First-principles data

HISS run on zinc-blende GaAs (F-43m), vacancy of Ga, net spin 1 μB at charge -2 and 0 μB at charge -3 (remark: such values missed their lab check) finished: emission bandwidth at 0 K for electron capture by a center of charge -2 = 0.18 eV, FWHM at 0 K of the luminescence from hole capture by a centre of charge -3 = 0.11 eV
LC-ωPBE-D3(BJ)/SMD//B3LYP-D4 run on aqueous cleavage of the Si-N bond of Si(NH2)2(OH)-NHSiH3 (a cluster model of silicon nitride) by acetic acid, with 3 extra explicit water molecules and 1 M etchant, via an associative route (remark: this method missed its lab check; probably overstates the barrier, as another protonated group would leave first; ωB97M-V's Si-N barriers are far below those from measured etch rates) finished: ΔG‡ at 25 °C (maximum rise in G from the reactants or any prior minimum) = 55.5 kJ mol⁻¹, log10(k_Eyring/s⁻¹) per bond at 25 °C with 1 mol/L etchant = 3.1
rev-vdW-DF2 run on 2-atom Ag cluster on the bare InP(110) surface, lowest-energy structure found, unreacted with the surface (remark: the same calculation in r2SCAN+rVV10 missed its lab check) finished: Eb/n relative to isolated adatoms (positive = attractive) = 0.48 eV, dissociation energy for loss of one atom as an isolated adatom = 0.96 eV, energy per atom relative to the bulk metal = 0.59 eV, cluster binding energy per atom with respect to atoms in vacuum (> 0 if bound) = 2.18 eV
detailed balance with unit sticking on r2SCAN+rVV10//rev-vdW-DF2 run on adsorbed Si2Cl6 on Si-terminated Mo5Si3(110) (remark: the same calculation in rev-vdW-DF2 missed its lab check on binding energies) finished: log₁₀ of the desorption rate coefficient in s⁻¹ at 200 °C = 11.6, log₁₀ of the desorption rate coefficient in s⁻¹ at 300 °C = 12.5, log₁₀ of the desorption rate coefficient in s⁻¹ at 400 °C = 13.0
optB88-vdW//rev-vdW-DF2 run on reaction Ru(EtCp)2(g) + Al(C2H5)3(g) → RuAl(s) + 2 cyclo[C(CHCH3)CHCHCHCH](g) + 3/2 C2H4(g) + 3/2 C2H6(g) + H2(g) (remark: this method missed its lab check, putting depositions too far uphill) finished: ΔE_rxn (electronic) = 1.36 eV, Gibbs free energy of reaction at 200 °C and 1 bar partial pressure of each gas = -1.77 eV, Gibbs free energy of reaction at 300 °C and 1 bar partial pressure of each gas = -2.35 eV, Gibbs free energy of reaction at 400 °C and 1 bar partial pressure of each gas = -2.91 eV
optB88-vdW//rev-vdW-DF2 run on NH3(a) + F(a) → NH2(a) + HF(a) on CoSi2(111) (Si-terminated) (remark: not checked against measurements) finished: ΔE_rxn (species adsorbed separately) = 0.90 eV
r2SCAN on PBEsol geometries run on hafnium nitride (Fm-3m, No. 225), Si randomly substituted for Hf, 24% of Hf sites, equivalent to 12.0 per 100 total lattice sites (remark: the lattice partly rebuilt itself on relaxing; not fully relaxed) finished: approximate Hf share of the projected DOS at the Fermi level = 78 %, approximate N share of the projected DOS at the Fermi level = 17 %, approximate Si share of the projected DOS at the Fermi level = 5 %
r2SCAN+rVV10//rev-vdW-DF2 run on PF2O/Rh(111) adsorption system (remark: the same calculation in rev-vdW-DF2 missed its lab check; the slab's lower magnetic state isn't used) finished: ΔEf [H2O(g)/PH3(g)/HF(g)/H2(g) reference] = -3.38 eV